First-principles data

PBEsol predicts that TiZr2HfN4 in C2/m has a bulk modulus B of 273 GPa.

PBEsol gives NiFe4Mn in Amm2 a bulk modulus B of 150 GPa.

PBEsol predicts that Ag3Zr2 in P4/nmm has a bulk modulus B of 127 GPa.

PBEsol predicts that RuIr3Co in C2/m has a bulk modulus B of 338 GPa.

PBEsol predicts that Ag2CoSc3 in Cmmm has a bulk modulus B of 101 GPa.

MACE-MPA-0 (machine-learned potential) gives Nb2CdO6 in C2/m a bulk modulus B of 99 GPa.

PET-OMat-S (machine-learned potential) gives Zn3CuSc3Si2 in P-62m a bulk modulus B of 94 GPa.

PBEsol predicts that Sn4NiIr in P4/mmm has a bulk modulus B of 111 GPa.

PET-OMAD-S (machine-learned potential) gives Lu3Sc3Ru4Al2 in I4/mmm a bulk modulus B of 108 GPa.

r²SCAN gives HfK2H4F2 in Amm2 a bulk modulus B of 49 GPa.

PBEsol predicts that CdMgTe2 in Cm has a bulk modulus B of 39 GPa.

PBEsol predicts that Rh2Y5O12 in C2/m has a bulk modulus B of 161 GPa.

PET-OMat-S (machine-learned potential) predicts that Pt2La2SiGe3 in Amm2 has a bulk modulus B of 97 GPa.

PBEsol predicts that GaZr2C in R3m has a bulk modulus B of 134 GPa.

PET-OMat-S (machine-learned potential) predicts that NiRhV4Ta2 in Pm has a bulk modulus B of 196 GPa.

rVV10 gives Zr2PS2 in R-3m a bulk modulus B of 53 GPa.

PET-OMat-S (machine-learned potential) predicts that PdFeHf2Sb2 in I-42d has a bulk modulus B of 135 GPa.

SevenNet-l3i5 (machine-learned potential) predicts that In4Rh8CaBa3 in R-3m has a bulk modulus B of 48 GPa.

HISS predicts that GaHgTlF6 in P312 has a bulk modulus B of 32 GPa.

PET-OMat-S (machine-learned potential) predicts that SnNiY in P-62m has a bulk modulus B of 93 GPa.

r²SCAN predicts that Li2In4Bi2Se3S in C2 has a bulk modulus B of 34 GPa.

PET-OMat-S (machine-learned potential) gives VTiGe in I4/mmm a bulk modulus B of 148 GPa.

MACE-MPA-0 (machine-learned potential) predicts that Ni4Cr in I4/m has a bulk modulus B of 205 GPa.

SevenNet-0 (machine-learned potential) predicts that Ga2MoNb2 in P4/mbm has a bulk modulus B of 172 GPa.

PET-OMat-S (machine-learned potential) predicts that CoNi5Zn6 in Cmmm has a bulk modulus B of 149 GPa.

PBEsol predicts that Ga3ZnSr in Fmm2 has a bulk modulus B of 57 GPa.

PBEsol predicts that Ga5U3 in Cmmm has a bulk modulus B of 127 GPa.

MACE-MPA-0 (machine-learned potential) predicts that Al2NiRhLa in P4/nmm has a bulk modulus B of 83 GPa.

PET-MAD-S 1.6 (machine-learned potential) gives La8AgGa2 in C2/m a bulk modulus B of 36 GPa.

MACE-MPA-0 (machine-learned potential) gives NiFe2Mn in P3m1 a bulk modulus B of 141 GPa.

PET-OMat-S (machine-learned potential) predicts that Ag6Cu2Ti in Immm has a bulk modulus B of 99 GPa.

PET-OMAD-S (machine-learned potential) gives Au8Sc5Hf in Cmmm a bulk modulus B of 107 GPa.